r2SCAN+rVV10 predicts that Pn-3m Cu2O(111) on P63/mmc LiO(0001) has a work of separation of 1.21 J/m², a shortest distance across of 1.75 Å and an interface dipole of 1.81 eV.
DFT (r2SCAN) gives the amorphous SiO2/largely crystalline HfO2 stack with an Lu–Pm oxide layer, 75% Lu and 25% Pm (remark: a learned potential made the glass) a threshold shift of -0.288 V, an added thickness of 2.497 Å and an energy per cation from its crystalline oxide of 0.068 eV.
r2SCAN+rVV10 gives hexagonal WN(10-10) covered by monoclinic Al2O3(100) (remark: this method missed its lab check) a static permittivity of the film along the normal of 8.11.
HSE06 with spin–orbit coupling predicts that the MgZnO (Mg fraction 0.375)/MgZnO (Mg fraction 0.1875) heterojunction (substrate: ZnO(0001)) has an electron barrier from the first layer into the second of -0.292 eV, a theoretical first layer's gap of 3.341 eV and a theoretical second layer's gap of 2.857 eV.
r2SCAN+rVV10 gives Cr(110) bonded to Ti-terminated Ti2SnC(0001) a work of separation of 4.67 J/m², a work of adhesion (at most twice the metal's surface energy) of 4.67 J/m², a contact angle of 61 degrees and a spacing of 2.40 Å.
r2SCAN+rVV10 gives spinel MgIn2S4(100) covered by antiperovskite Sr3BiN(110) a work of separation of 1.29 J/m², a shortest distance across of 2.18 Å and an interface dipole of -3.46 eV.
As measured, Cu on SiO2 (amorphous) has a Schottky barrier for electrons of 3.8 eV (film, metal Fermi level to SiO2 conduction band edge). r2SCAN+rVV10 with HSE06 band edges predicts that Cu(001) on SiO2(001) (α-cristobalite structure) has an electron barrier of 3.44 eV.
DFT (r2SCAN) predicts that Ta0.8La0.2O2.3 on top of Ge (remark: a learned potential made the glass; this method failed its lab check) has an insulator density of 6.934 g/cm³ and an insulator's optical permittivity of 3.995.
r2SCAN with hybrid band edges gives Sc0.7Al0.3O1.5 on top of SiGe3 (remark: a learned potential made the glass; this method failed its lab check) an electron barrier of 2.578 eV and a hole barrier of 2.902 eV.
r2SCAN+rVV10 with HSE06 band edges predicts that monolayer SnSe on ZrTe2 (remark: this method failed a lab check: a barrier's change between two contacts, against spectra) has an electron barrier of 1.41 eV and a hole barrier of 0.135 eV.
DFT (r2SCAN) predicts that ErAu2/6H-SiC(000-1) has an interface energy of 1.85 J/m².
r2SCAN with HSE06 band edges gives Pt2Si/Si(110), with Al segregation (remark: this method failed its lab check) an electron barrier of 0.70 eV and a hole barrier of 0.42 eV.
a dielectric-dependent hybrid with spin–orbit coupling predicts that the KNbO3/PbTiO3 heterojunction (substrate: KNbO3(001)) has a hole barrier from the first layer into the second of -1.000 eV, a theoretical first layer's gap of 2.889 eV and a theoretical second layer's gap of 2.359 eV.
r2SCAN+rVV10 predicts that Fddd TiSi2(010) on P-3m1 Ba5Ta4O15(0001) (remark: this method failed a lab check: work of separation) has a work of separation of 0.83 J/m².
r2SCAN+rVV10 gives CuPd(110) bonded to Pd2Si(0001) a work of separation of 3.16 J/m², a work of adhesion (at most twice the metal's surface energy) of 3.16 J/m², a contact angle of 52 degrees and a spacing of 1.82 Å.
r2SCAN+rVV10 with HSE06 band edges gives Fm-3m TiN(100) on P4mm PbTiO3(210) (remark: this method failed a lab check: a barrier's change between two metals on one substrate) an electron barrier of 0.28 eV and a hole barrier of 2.57 eV.
r2SCAN+rVV10 predicts that cubic InSb(110) covered by chalcopyrite ZnSnSb2(110) has a work of separation of 1.17 J/m², a shortest distance across of 2.62 Å and an interface dipole of 0.16 eV.
r2SCAN+rVV10 predicts that cubic GaSb(110) covered by fcc Al(111) has a shortest distance across of 2.57 Å and an interface dipole of -0.23 eV.
r2SCAN+rVV10 gives P63/mmc CuScO2(11-20) on P4/nmm BaHfN2(001) a work of separation of 1.66 J/m², a shortest distance across of 1.94 Å and an interface dipole of 1.98 eV.
r2SCAN+rVV10 predicts that monolayer MoSe2 on ZrTe2 has a unrelaxed work of separation of 0.268 J/m², a spacing of 3.571 Å, a work function of the contact of 5.041 eV and a change of vacuum level on adding the sheet of -0.062 eV.
DFT (r2SCAN) gives CaAg/6H-SiC(0001) an interface energy of 1.54 J/m².
r2SCAN with HSE06 band edges gives NbN on CdSe(0001) (remark: this method failed a lab check: a barrier's change between two contacts on one III–V crystal; this method failed a lab check: a barrier's change between two nitrides or other such compounds on Si or Ge) an electron barrier of -0.06 eV and a hole barrier of 1.48 eV.
r2SCAN+rVV10 with HSE06 band edges gives Fm-3m LaMg3(111) on R3m ZrCl2(0001) (remark: this method failed a lab check: a barrier's change between two metals on one substrate) an electron barrier of 0.47 eV and a hole barrier of 0.90 eV.
r2SCAN+rVV10 gives I4/mmm ZrH2(101) on P42/mnm GeO2(100) a shortest distance across of 2.04 Å and an interface dipole of -1.98 eV.
r2SCAN+rVV10 gives tetragonal MoO2(001) covered by tetragonal Zr3GeO8(001) (remark: an idealized interface; this method failed its lab check) an inverse interface capacitance with frozen ions of 3.5 m²/F and an added equivalent oxide thickness with frozen ions of 1.2 Å.
r2SCAN+rVV10 predicts that hexagonal WSe2(0001) covered by hexagonal Hf5Ge3(10-10) (remark: this method failed a lab check: work of separation) has a work of separation of 1.29 J/m².
DFT (r2SCAN) predicts that MgB2/β-Ga2O3(100) has an interface energy of -1.16 J/m².
r2SCAN with HSE06 band edges predicts that HfRh on InAlP2(001) (remark: this method failed its lab check) has an electron barrier of 0.83 eV and a hole barrier of 1.41 eV.
r2SCAN+rVV10 predicts that hexagonal Co(10-10) covered by orthorhombic Pd3Te2(010) has a work of separation of 2.78 J/m², a shortest distance across of 2.52 Å and a contact potential of -0.20 eV.
dielectric-dependent PBE0 predicts that Al0.8Ta0.2O1.7 on top of Ge (remark: a learned potential made the glass; this method failed its lab check) has a theoretical insulator gap of 7.096 eV.
r2SCAN+rVV10 gives Pnnm PtGe2(110) on Imma NiFe2O4(100) [spinel (110)] (remark: this method failed a lab check: work of separation) a work of separation of 1.65 J/m².
r2SCAN with HSE06 band edges predicts that TaNi2 on Si(110) (remark: this method failed its lab check) has an electron barrier of 0.46 eV and a hole barrier of 0.66 eV.